DFT results

## Mg3Y3RhPd2 [P-62m, no. 189], (10-10) facet, 6.3 Å film
r²SCAN results
WF: 3.20 eV

## Ca3PdIn3Sn2 [P-62m], (10-10) surface, 13.1 Å film
rev-vdW-DF2 results
WF: 3.44 eV

## TiSe [Pnma], (110) surface, 6.0 Å film
r2SCAN+SOC results
WF: 3.87 eV

## YMnFeSi2 [I-4m2, no. 119], (100) facet, 3.8 Å film
r²SCAN results
remark: doubtful
WF: 3.78 eV

## Ru5Co3 [P3m1, no. 156], (11-20) facet, 6.6 Å film
r²SCAN results
remark: doubtful
WF: 4.38 eV

## NiCu5 [P-3m1, no. 164], (10-10) facet, 4.3 Å film
r2SCAN+rVV10 results
WF: 4.66 eV

## Pt4Cu3Al3 [P3m1, no. 156], (11-20) facet, 6.2 Å film
GGA-PBEsol results
WF: 4.84 eV

## Ti4AlSiN2 [P-6m2, no. 187], (11-20) facet, 4.4 Å film
r2SCAN+D3(BJ) results
WF: 3.41 eV

## Zr5FePt2 [Pbam, no. 55], (100) facet, 7.2 Å film
r²SCAN results
WF: 3.06 eV

## Nb8Pt, (110) film, about 14 Å thick, with Ta for the outermost Nb
vdW-DF-cx results
WF: 4.48 eV

## Ag3Cu [P-6m2, no. 187], (11-20) facet, 5.6 Å film
GGA-PBEsol results
WF: 4.32 eV

## ScHfIr2, (100) film, about 9 Å thick ({110} on the underlying cubic axes), with Cu for the outermost Ir
HSE results
WF: 3.54 eV